| formula | symmetry | case | method | remark | ionization energy [eV] |
|---|---|---|---|---|---|
| (10-11)-oriented CdPbO3 surface | No. 148 | 9.3 Å slab | LDA | - | 6.76 |
| Sr2CdO3 | P-3m1 | (10-10) surface, 6.1 Å film | GGA-PBEsol | doubtful: the cells may differ in a second way, such as a distortion that only some of them made, so their differences needn't come from the stated change | 4.53 |
| Rb2O (dirubidium oxide) | - | (10-10)-oriented slab, ca. 14 Å thick, outermost rubidium exchanged for sodium | r²SCAN | - | 2.90 |
| (11-20)-oriented CsYCdBr6 surface | No. 149 | 10.7 Å slab | HSE | - | 7.60 |
| (110)-oriented ordered MgSe0.5Te0.5 surface | No. 123 | 8.6 Å slab | GGA-PBEsol | - | 5.25 |
| (110)-oriented ordered InSe0.5S0.5 surface | No. 31 | 7.6 Å slab | GGA-PBEsol | - | 5.60 |
| Cu2MoSe4 | No. 111 | ultrathin sheet, 1 monolayer | rev-vdW-DF2 | - | 5.35 |
| (100)-oriented PbFCl-type terbium oxide chloride surface | - | 3.9 Å slab | GGA-PBEsol | - | 4.64 |